DFT results

compound, space group, functional, result
calcium zinc bismuth nitride Ca2ZnBiN, No. 123, r²SCAN, average partial charge on calcium by Bader partitioning 1.40 e; average partial charge on zinc by Bader partitioning 0.62 e; average partial charge on bismuth by Bader partitioning -1.67 e; average partial charge on nitrogen by Bader partitioning -1.74 e
Ca5Si2Bi, I4/mcm, r²SCAN, average partial charge on calcium by Bader partitioning 1.31 e; average partial charge on silicon by Bader partitioning -1.99 e; average partial charge on bismuth by Bader partitioning -2.25 e
uranium chromium boride UCrB4, No. 55, r²SCAN, average partial charge on uranium by Bader partitioning 1.66 e; average partial charge on chromium by Bader partitioning 0.87 e; average partial charge on boron by Bader partitioning -0.63 e
thallium magnesium uranium chloride TlMgUCl6, No. 163, r²SCAN+U, average partial charge on thallium by Bader partitioning 0.81 e; average partial charge on magnesium by Bader partitioning 1.74 e; average partial charge on uranium by Bader partitioning 2.14 e; average partial charge on chlorine by Bader partitioning -0.78 e
CrPSe, No. 198, r²SCAN, average partial charge on chromium by Bader partitioning 1.17 e; average partial charge on phosphorus by Bader partitioning -0.53 e; average partial charge on selenium by Bader partitioning -0.64 e
Cs2TiO(P2O7), No. 62, r²SCAN, average partial charge on cesium by Bader partitioning 0.92 e; average partial charge on titanium by Bader partitioning 2.28 e; average partial charge on phosphorus by Bader partitioning 3.87 e; average partial charge on oxygen by Bader partitioning -1.48 e
ThCr2Si2-type LaCo2Si2, I4/mmm, r²SCAN, average partial charge on lanthanum by Bader partitioning 1.52 e; average partial charge on cobalt by Bader partitioning -0.53 e; average partial charge on silicon by Bader partitioning -0.23 e
Tl5S2I, No. 140, r²SCAN+rVV10, average partial charge on thallium by Bader partitioning 0.51 e; average partial charge on sulfur by Bader partitioning -0.99 e; average partial charge on iodine by Bader partitioning -0.57 e
Cs2PbGeO4, Pmmn, r²SCAN, average partial charge on cesium by Bader partitioning 0.83 e; average partial charge on lead by Bader partitioning 1.32 e; average partial charge on germanium by Bader partitioning 2.38 e; average partial charge on oxygen by Bader partitioning -1.34 e
Ni-Pd-Au compound NiPdAu, No. 129, r²SCAN, average partial charge on nickel by Bader partitioning 0.17 e; average partial charge on palladium by Bader partitioning -0.12 e; average partial charge on gold by Bader partitioning -0.05 e
potassium iron chloride KFe3Cl8, No. 12, r²SCAN+U+rVV10, average partial charge on potassium by Bader partitioning 0.89 e; average partial charge on iron by Bader partitioning 1.46 e; average partial charge on chlorine by Bader partitioning -0.66 e
La-Pd-Cu-Al compound LaPdCuAl5, No. 44, r²SCAN, average partial charge on lanthanum by Bader partitioning 1.46 e; average partial charge on palladium by Bader partitioning -3.60 e; average partial charge on copper by Bader partitioning -2.64 e; average partial charge on aluminum by Bader partitioning 0.96 e
La4SbAs3, No. 47, r²SCAN+rVV10, average partial charge on lanthanum by Bader partitioning 1.66 e; average partial charge on antimony by Bader partitioning -1.56 e; average partial charge on arsenic by Bader partitioning -1.69 e
calcium yttrium manganese oxide CaYMn2O6, No. 31, r²SCAN+U, average partial charge on calcium by Bader partitioning 1.60 e; average partial charge on yttrium by Bader partitioning 2.25 e; average partial charge on manganese by Bader partitioning 1.90 e; average partial charge on oxygen by Bader partitioning -1.28 e
Ti5Rh6Pd, Immm, r²SCAN, average partial charge on titanium by Bader partitioning 1.51 e; average partial charge on rhodium by Bader partitioning -1.16 e; average partial charge on palladium by Bader partitioning -0.58 e
Zr8C3O2, No. 12, r²SCAN, average partial charge on zirconium by Bader partitioning 1.20 e; average partial charge on carbon by Bader partitioning -2.19 e; average partial charge on oxygen by Bader partitioning -1.50 e
rubidium barium plutonium oxide RbBaPuO4, No. 107, r²SCAN+U, average partial charge on rubidium by Bader partitioning 0.83 e; average partial charge on barium by Bader partitioning 1.59 e; average partial charge on plutonium by Bader partitioning 2.54 e; average partial charge on oxygen by Bader partitioning -1.24 e
YPd8Cu4, I4/mmm, r²SCAN, average partial charge on yttrium by Bader partitioning 1.88 e; average partial charge on palladium by Bader partitioning -0.31 e; average partial charge on copper by Bader partitioning 0.15 e
LaPdBeN, P4/nmm, r²SCAN, average partial charge on lanthanum by Bader partitioning 1.80 e; average partial charge on palladium by Bader partitioning -1.33 e; average partial charge on beryllium by Bader partitioning 1.57 e; average partial charge on nitrogen by Bader partitioning -2.03 e
ScMgAu, P63/mmc, r²SCAN, average partial charge on scandium by Bader partitioning 1.56 e; average partial charge on magnesium by Bader partitioning 1.44 e; average partial charge on gold by Bader partitioning -2.98 e
Al2TiO5, Cmc21, r²SCAN, average partial charge on aluminum by Bader partitioning 2.59 e; average partial charge on titanium by Bader partitioning 2.35 e; average partial charge on oxygen by Bader partitioning -1.51 e
Bi6O8F, R-3, r²SCAN, average partial charge on bismuth by Bader partitioning 1.81 e; average partial charge on oxygen by Bader partitioning -1.25 e; average partial charge on fluorine by Bader partitioning -0.86 e
Sr6Ag5Sn, Cmmm, r²SCAN, average partial charge on strontium by Bader partitioning 1.30 e; average partial charge on silver by Bader partitioning -1.21 e; average partial charge on tin by Bader partitioning -1.79 e
Rb2ZrI4Br2, I4/mmm, r²SCAN+rVV10, average partial charge on rubidium by Bader partitioning 0.87 e; average partial charge on zirconium by Bader partitioning 2.13 e; average partial charge on iodine by Bader partitioning -0.63 e; average partial charge on bromine by Bader partitioning -0.66 e
WMo3Se4S4, P3m1, r²SCAN+rVV10, average partial charge on tungsten by Bader partitioning 1.15 e; average partial charge on molybdenum by Bader partitioning 1.23 e; average partial charge on selenium by Bader partitioning -0.54 e; average partial charge on sulfur by Bader partitioning -0.67 e
Y4GaTeS2, P2/m, r²SCAN, average partial charge on yttrium by Bader partitioning 1.70 e; average partial charge on gallium by Bader partitioning -2.02 e; average partial charge on tellurium by Bader partitioning -1.48 e; average partial charge on sulfur by Bader partitioning -1.64 e
Hf4Cu2O, Fd-3m, r²SCAN, average partial charge on hafnium by Bader partitioning 1.07 e; average partial charge on copper by Bader partitioning -1.38 e; average partial charge on oxygen by Bader partitioning -1.51 e
Ba-Mg-Ag-Ga compound Ba2MgAg6Ga, No. 166, r²SCAN, average partial charge on barium by Bader partitioning 1.29 e; average partial charge on magnesium by Bader partitioning 1.39 e; average partial charge on silver by Bader partitioning -0.68 e; average partial charge on gallium by Bader partitioning 0.09 e
Y3Ag2Ga4, C2/m, r²SCAN, average partial charge on yttrium by Bader partitioning 1.64 e; average partial charge on silver by Bader partitioning -1.04 e; average partial charge on gallium by Bader partitioning -0.71 e
V5MnRu4, P4/mmm, r²SCAN, average partial charge on vanadium by Bader partitioning 1.01 e; average partial charge on manganese by Bader partitioning -0.50 e; average partial charge on ruthenium by Bader partitioning -1.14 e
lanthanum nickel germanide La2Ni2Ge, No. 71, r²SCAN, average partial charge on lanthanum by Bader partitioning 1.24 e; average partial charge on nickel by Bader partitioning -0.72 e; average partial charge on germanium by Bader partitioning -1.04 e
face-centered cubic cobalt metal, -, r²SCAN, average partial charge on cobalt by Bader partitioning 0.00 e